First-principles data

| Crystal | Space group | Case | Functional | Remark | Energy of formation [eV] |
|---|---|---|---|---|---|
| WSiC$_{2}$ | P6$_{3}$mc, No. 186 | neutral W vacancy, 32-atom supercell, elemental reference states | PET-OMat-S (machine-learned potential) | - | 2.41 |
| ordered Si$_{0.5}$Ge$_{0.25}$Sn$_{0.25}$ | P$\bar{4}$m2, No. 115 | neutral antisite Si on the Ge sublattice, 32-atom supercell, elemental reference states | LDA | - | 0.00 |
| magnesium cadmium zinc oxide MgCdZn$_{2}$O$_{4}$ | P3m1, No. 156 | neutral antisite Zn on the Cd sublattice, 32-atom supercell, elemental reference states | PET-OMat-S (machine-learned potential) | - | -1.03 |
| beta-Si$_{3}$N$_{4}$ | - | neutral Li in an interstitial position, Si-rich limit, 28-atom supercell | PBE | doubtful | 2.24 |
| Sc$_{2}$Ge$_{2}$Te$_{5}$ | P$\bar{3}$m1, No. 164 | neutral Ge interstitial, 36-atom supercell, elemental reference states | rev-vdW-DF2 | - | 1.09 |
| CaF2-type CoSi$_{2}$ | - | neutral Co interstitial, Co-rich limit, 24-atom supercell | r²SCAN | - | -0.12 |
| NbTaLi$_{16}$P$_{8}$O | R3, No. 146 | neutral Li vacancy (site 3 of 8), 27-atom supercell, elemental reference states | PET-OMat-S+D3(BJ) (machine-learned potential) | - | 2.23 |
| ordered PbS$_{0.5}$Se$_{0.5}$ | R$\bar{3}$m, No. 166 | neutral S interstitial, 28-atom supercell, elemental reference states | PBEsol | - | 1.36 |
| BiSnSbTe$_{4}$ | R3m, No. 160 | neutral Bi vacancy, 28-atom supercell, elemental reference states | r²SCAN+rVV10 | doubtful: it includes the strain energy of another functional's geometry | 1.93 |
| ordered Nb$_{3}$Al$_{0.5}$In$_{0.5}$ | Pm$\bar{3}$, No. 200 | neutral antisite Nb on the In sublattice, 32-atom supercell, elemental reference states | PBE | doubtful: it includes the strain energy of another functional's geometry | -0.43 |
| GeSi2N4 | Pm | neutral N vacancy (site 2 of 8), 28-atom cell, from the pure elements | PET-OMat-S (machine-learned potential) | - | 3.11 |
| tetragonal BaTiO3 | P4mm | neutral O vacancy (next to 1 Ti), 30-atom cell, from the pure elements | PBEsol | - | 5.19 |
| Ir-Co-Ni-Al compound IrCo$_{2}$Ni$_{3}$Al$_{6}$ | I4/mmm, No. 139 | neutral antisite Al on the Ni sublattice (14-fold site), 24-atom supercell, elemental reference states | SevenNet-0 (machine-learned potential) | - | 0.70 |
| half-Heusler ScPdSb | F-43m | neutral Cu interstitial, 24-atom cell, from the pure elements | PBE | doubtful: it includes the strain energy of another functional's geometry | 1.23 |
| copper silver bromide CuAgBr$_{2}$ | P$\bar{4}$m2, No. 115 | neutral Ag vacancy, 32-atom supercell, elemental reference states | PBE+D3(BJ) | doubtful: it includes the strain energy of another functional's geometry | -0.53 |
| GeSi5N8 | Pm | neutral Ge-on-Si antisite (site 2 of 5), 28-atom cell, from the pure elements | PBEsol | doubtful: it includes the strain energy of another functional's geometry | 2.60 |
| Ga-Pb compound GaPb$_{3}$ | P6$_{3}$/mmc, No. 194 | neutral antisite Pb on the Ga sublattice, Ga-rich limit, 24-atom supercell | LAK | doubtful: it includes the strain energy of another functional's geometry | -0.35 |
| AlLiAs$_{2}$O$_{7}$ | C2, No. 5 | neutral O vacancy (next to 1 Al, 1 As and 1 Li), 33-atom supercell, elemental reference states | PBE+D3 | doubtful: it includes the strain energy of another functional's geometry | 2.07 |
| ordered Hf$_{0.25}$Zr$_{0.75}$O$_{2}$ | I$\bar{4}$2m, No. 121 | neutral O vacancy (next to 1 Hf and 1 Zr), 24-atom supercell, elemental reference states | SevenNet-l3i5+D3(BJ) (machine-learned potential) | - | 6.12 |
| Hf$_{2}$CN | P$\bar{3}$m1, No. 164 | neutral C vacancy, 36-atom supercell, elemental reference states | PBE | doubtful: it includes the strain energy of another functional's geometry | 0.92 |
| Ge5SiN8 | R-3m | neutral N vacancy (next to 4 Ge), 28-atom cell, from the pure elements | r²SCAN | - | 3.25 |
| rucklidgeite (PbBi2Te4) | R-3m | neutral H interstitial, 28-atom cell, from the pure elements | PET-OMAD-S (machine-learned potential) | doubtful: it includes the strain energy of another functional's geometry | 0.67 |
| tantalum tungsten molybdenum phosphide TaWMo$_{2}$P$_{4}$ | Cm, No. 8 | neutral P vacancy (next to 3 Mo, 1 Ta and 2 W), 24-atom supercell, elemental reference states | MACE-MPA-0 (machine-learned potential) | - | 2.68 |
| scandium indium nitride Sc$_{2}$InN$_{3}$ | Immm, No. 71 | neutral Sc vacancy, 30-atom supercell, elemental reference states | rSCAN | doubtful: it includes the strain energy of another functional's geometry | 9.75 |